Computed values

crystal & functional & remark & shortest Ti-Ti distance [Å] \\
\hline
(11$\bar{2}$3) symmetric tilt grain boundary about the [1$\bar{1}$00] axis in hcp Ti & DFT (r2SCAN) & may depend on the cell's size & 2.64 \\